Computed values

Task: estimate the HISS result for a (101̄0) slab of rhombohedral Mg₄Au₃In (R3̄m, No. 166) (thickness t = 4.1 Å).
Answer: vacuum work function 3.60 eV